Q: What does PBEsol on HSE06 geometries give for Sn on the Zn site in zinc monoxide (ZnO) (charge +1, spin 1/2, about C3v symmetry, nucleus: Zn with 4 O at 1.94 to 2.05 Å, 3.29 Å from the atom with the most spin, mean of 3 alike) (remark: probably depends on the cell's size)?
A: The quadrupole coupling eQVzz/h of ⁶⁷Zn is 18.0 MHz and the net spin on the atom (in its Voronoi cell) is 0.008 electrons.

Task: estimate the DFT-HSE06 result for the Ga vacancy in indium gallium zinc oxide (InGaZnO$_4$) in P2/m, monoclinic (Ga and Zn ordered in rows, charge 0, spin 1/2, about C1 symmetry, nucleus: Zn with 5 O at 1.95 to 2.24 Å, 2.94 Å from the atom with the most spin) (remark: the state is in doubt).
Answer: quadrupole coupling eQVzz/h of ⁶⁷Zn 19.3 MHz, field-gradient asymmetry η 0.51, net spin on the atom (in its Voronoi cell) 0.001 electrons, net s spin on the atom (in its PAW sphere) -0.002 electrons, net p spin on the atom (in its PAW sphere) -0.002 electrons and net d spin on the atom (in its PAW sphere) 0.004 electrons